First-principles data

According to r2SCAN ΔSCF on r2SCAN+rVV10 geometries, a surface Zn atom (bonded to 3 O, and to Cl of the adsorbate; 1.7 Å below the adsorbate-free surface's top heavy atom) beside intact adsorbed GaCl3 on clean amorphous InGaZnO4 surface (coverage 0.86 per nm²) (remark: its lab check passed, but had no case like this; one small patch, and a learned potential made the glass; partly dissociated, with a bond stretched by over 18%) has a core-level Zn 2p3/2 binding-energy shift (relative to the substrate's own line) of 0.41 eV, an initial-state part of the Zn 2p3/2 shift (relative to the substrate's own line) of 0.39 eV and a final-state (screening) part of the Zn 2p3/2 shift (relative to the substrate's own line) of 0.02 eV.
According to HSE06 hybrid DFT, interstitial titanium (Ti_i) in In3AlAs4 in P-43m (an ordered alloy, with the pure elements as reservoirs) (remark: a lower state may be missing; a hybrid suits this metal reservoir poorly; not checked against measurements) has a formation energy with Fermi level in mid gap of 0.62 eV, a most stable charge with Fermi level in mid gap of 2 e, a formation energy with Fermi level at valence band top (charge +3) of -0.86 eV, a formation energy with Fermi level at valence band top (charge +2) of -0.42 eV and a formation energy with Fermi level at valence band top (charge +1) of 0.39 eV.
According to PBE0-D3(BJ) on r2SCAN+rVV10 geometries, one CO molecule in Si36O75H6 model of amorphous SiO2 with a 1:6 OH-to-Si ratio (remark: not checked against measurements; the glass is a bond-switching model; in some cells one of the path's saddles is unconfirmed, so the barrier may be too low, or what the saddle joins is unconfirmed, or the top is approximate, as no saddle converged) has a barrier to permeation (highest point of the easiest path through the glass, relative to the free gas, median over 5 cells) of 0.65 eV and a barrier to diffusion (highest point of the easiest path through the glass, relative to the lowest site, median over 5 cells) of 0.96 eV.
At the ωB97X-D3(BJ) level, gaseous WF6(PMe3)⁻ (doublet, in loosely held pieces, anion of: hexafluoro(trimethylphosphine)tungsten) shows a Hirshfeld charge on the W atom of 0.70 e, a least positive Hirshfeld charge on one F atom of -0.29 e, a most positive Hirshfeld charge on one F atom of -0.24 e, a Hirshfeld spin population on the W atom of 0.78, a lowest Hirshfeld spin population on one F atom of 0.02 and a highest Hirshfeld spin population on one F atom of 0.06.